Calculated properties

Sn2O3 (R-3) by the RPA on parting layers (on PBEsol's orbitals, with r²SCAN+rVV10's spacing and relaxation) → exfoliation energy per unit area at the RPA level 10.8 meV Å⁻²
MgCrTi(PO4)3 (#161) by r²SCAN+U → atomic volume 12 Å^3/atom
orthorhombic Y2W3O12 (Pbcn) by r2SCAN meta-GGA (remark: with most of the surface rearranged) → elongation ratio of the Wulff shape 1.06, flatness of the minimum-surface-energy crystal shape 1.29, area-weighted mean surface energy from the Wulff construction 0.52 J/m², energy of formation for a particle 5 nanometres in size -2.754 eV atom⁻¹
Ba3GeO5 (#140) by r2SCAN meta-GGA → net magnetic moment μ 0.0 μ_B/atom
CaSn2O3 (#62) by HSE06 hybrid DFT → computed minimum direct energy gap 2.18 eV, computed Eg (with SOC) 2.11 eV
BaBeSiO4 (Cm) by r2SCAN meta-GGA → elastic shear modulus 34 GPa, Young's modulus (Y) 91 GPa
MgIn2GeN4 (#121) by r2SCAN meta-GGA → density 5.84 g cm⁻³, energy above the lowest-energy combination of other phases 40 meV/atom, cohesive energy Ec 4.06 eV atom⁻¹
LiSmS2 (#141) by r2SCAN meta-GGA → density 4.21 g cm⁻³, energy above the lowest-energy combination of other phases -6 meV/atom